First-principles data

compound & space group & case & method & remark & result \\
\hline
Si (silicon) & Fd$\bar{3}$m & beryllium impurity on a silicon site at a pure-edge Lomer dislocation, Burgers vector 1/2⟨110⟩, line along ⟨110⟩, glide plane (001), core structure: 5/7 ring, one defect per 15.4 Å of line & r2SCAN meta-GGA & the crystal between the cell's cores is strongly sheared & d$_{NN}$(Be), bulk, q = -2 2.21 Å; net charge on the beryllium atom from Löwdin population analysis, for the bulk defect with total charge -2 1.36 e \\
SiC (silicon carbide) & P6$_{3}$mc & Be_Si at a 30° Si-core Shockley partial on the (0001) basal plane, 4H polytype, Burgers vector 1/3⟨1-100⟩, line along ⟨11-20⟩, glide plane (0001), core structure: glide set, with its core atoms paired along the line, one defect per 12.3 Å of line & r2SCAN meta-GGA & - & d$_{NN}$(Be), bulk, q = -2 1.90 Å; net charge on the beryllium atom from Löwdin population analysis, for the bulk defect with total charge -2 1.51 e \\
GaAs & F-43m & Be on Ga's site at the Ga core of the perfect 60° dislocation, Burgers vector 1/2⟨110⟩, line along ⟨110⟩, glide plane (111), core structure: glide set, with a 5/7 ring and a single period, one defect per 16.0 Å of line & r2SCAN meta-GGA & - & d$_{NN}$(Be) at the dislocation core, q = -1 2.21 Å; Löwdin charge on Be at the dislocation core in charge state -1 1.38 e; lowest-energy site to core center distance (q = -1) 4.3 Å; excess Voronoi volume of its most stable site in the clean dislocation core, for charge state -1 -6.4 % \\